Task: estimate the r²SCAN result for Ni₃Ge (P6₃/mmc) (-2.4% [11̄00] uniaxial strain).
Answer: lattice constant a 4.945 Å, lattice constant c 4.062 Å, density 9.442 g/cm³, mean distance to the nearest neighbour 2.460 Å, shortest distance from Ni to its first shell of neighbours 2.459 Å and longest distance from Ni to its first shell of neighbours 2.538 Å

Task: estimate the r2SCAN+SOC result for HfWSi (Fmmm).
Answer: volume 16 Å³ per atom